First-principles data

r2SCAN-D4//ωB97X-D3(BJ) gives the product complex of the gas-phase ligand exchange NiCl2 + Al(C2H5)3 → Ni(C2H5)Cl + Al(C2H5)2Cl (triplet) (remark: not checked against measurements) an enthalpy at 298 K relative to the separated reactants of -174.9 kJ/mol.
r2SCAN-D4//ωB97X-D3(BJ) predicts that the product-side complex on the gas-phase ligand-exchange pathway from SnCl₂ + AlH(CH₃)₂ to SnHCl + Al(CH₃)₂Cl (in the singlet electronic state) (remark: not checked against measurements) has an enthalpy at 298 K relative to the separated reactants of -151.0 kJ/mol.
PW6B95-D3(BJ)//ωB97X-D3(BJ) gives the product-side complex on the gas-phase ligand-exchange pathway from GaF₃ + SiH(CH₃)₃ to GaHF₂ + SiF(CH₃)₃ (in the singlet electronic state) (remark: not checked against measurements) an enthalpy at 298 K relative to the separated reactants of -168.7 kJ/mol.
ωB97M-V//ωB97X-D3(BJ) predicts that the product complex of the gas-phase ligand exchange Ir(cod)Cp + Al(CH3)3 → Ir(CH3)(cod) + Al(CH3)2Cp (singlet; cod: 1,5-cyclooctadiene) (remark: not checked against measurements) has an enthalpy at 298 K relative to the separated reactants of 17.3 kJ/mol.
PBE0-D3(BJ)//ωB97X-D3(BJ) predicts that a ligand-exchange intermediate for RhF₆(g) + Al(C₂H₅)₃(g) → Rh(C₂H₅)F₅(g) + Al(C₂H₅)₂F(g) (quartet, whose only reacting bonds are the old Rh-F and the new Al-F, off the path) (remark: not checked against measurements) has an enthalpy at 298 K relative to the separated reactants of -538.8 kJ/mol.
PBE0-D3(BJ)//ωB97X-D3(BJ) predicts that the pre-reactive complex for the oxidative addition reaction W(CO)₅ + PH₃ → WH(PH₂)(CO)₅ in the gas phase (in the singlet electronic state) (remark: not checked against measurements) has an enthalpy at 298 K relative to the separated reactants of -164.5 kJ/mol.
r2SCAN-D4//ωB97X-D3(BJ) gives an intermediate of the gas-phase protolysis Ru(dmpd)2 + HI → Ru(dmpd)I + Hdmpd (singlet, whose only reacting bonds are the old Ru-C and the new H-C; Hdmpd: 2,4-dimethyl-1,3-pentadiene, dmpd: 2,4-dimethylpentadienyl) (remark: not checked against measurements) an enthalpy at 298 K relative to the separated reactants of -4.7 kJ/mol.
ωB97M-V//ωB97X-D3(BJ) predicts that an intermediate of the gas-phase ligand exchange Ta(CH3)2Br3 + Al(CH3)3 → Ta(CH3)3Br2 + Al(CH3)2Br (singlet, with both the old and the new bonds) (remark: not checked against measurements) has an enthalpy at 298 K relative to the separated reactants of -36.9 kJ/mol.
PBE0-D3(BJ)//ωB97X-D3(BJ) (ωB97X-V for some structures) gives the product complex of the gas-phase reaction MoO2(acac)2 + Si(NH2)3 → MoO(acac)2 + Si(O)(NH2)3 (doublet; second reactant: a molecular model of a K centre, which is a threefold Si with an unpaired electron; surface modeled: silicon nitride; acac: acetylacetonate) (remark: not checked against measurements) an enthalpy at 298 K relative to the separated reactants of -346.5 kJ/mol.
PBE0-D3(BJ)//ωB97X-D3(BJ) predicts that the reactant complex of the gas-phase ligand exchange Cu(P(CH3)3)(acac) + AlCl3 → Cu(P(CH3)3)Cl + Al(acac)Cl2 (singlet; acac: acetylacetonate) (remark: not checked against measurements) has an enthalpy at 298 K relative to the separated reactants of -212.1 kJ/mol.
PBE0-D3(BJ)//ωB97X-D3(BJ) predicts that the product complex of the gas-phase protolysis Ru(Me-amd)2(CO)2 + H2O2 → Ru(Me-amd)(OOH)(CO)2 + HMe-amd (singlet; HMe-amd: N,N'-dimethylacetamidine, Me-amd: N,N'-dimethylacetamidinate) (remark: not checked against measurements) has an enthalpy at 298 K relative to the separated reactants of -62.3 kJ/mol.
r2SCAN-D4//ωB97X-D3(BJ) gives a ligand-exchange intermediate for YCl₃(g) + Al(C₂H₅)₃(g) → Y(C₂H₅)Cl₂(g) + Al(C₂H₅)₂Cl(g) (singlet state, old and new bonds both present) (remark: not checked against measurements) an enthalpy at 298 K relative to the separated reactants of -149.4 kJ/mol.